Calculations on orthorhombic MgSnO2 (Imma) (-3.6% strain along the [010] axis, no transverse cell relaxation) with LAK yield a mean electron mass of 0.98 electron masses.
With AM05, we obtain for cubic perovskite BaMoO3 (Pm-3m) a density of states within about 0.2 eV of the Fermi level of 0.365 states/eV per atom.
Calculations on antifluorite dilithium telluride (Fm-3m) with vdW-DF-C09 yield a mean electron mass of 0.36 electron masses.
Calculations on cubic Mn2FeSi (Fm-3m) with LDA (remark: not the ground state) yield a density of states within about 0.2 eV of the Fermi level of 0.854 states/eV per atom, a mean Fermi velocity of 2.169 10⁵ m/s, a spin polarisation near the Fermi level of -11.22 % and a largest spin moment on one atom of 1.835 μB.
Calculations on CoAgCu2 (C2/m) with LDA yield a calculated band gap of 0.0 eV.
With PBE, we obtain for cubic K2SeBr6 (potassium hexabromoselenate(IV)) (Fm-3m) (+1% strain along the [110] axis, no transverse cell relaxation) a calculated smallest direct gap of 1.984 eV.
With PBEsol, we obtain for cubic LiAuCuGa (F-43m) a volume of 14 Å³ per atom.
With SevenNet-0 (machine-learned potential), we obtain for ZnHgSeTe (P3m1) a bulk modulus of 43 GPa.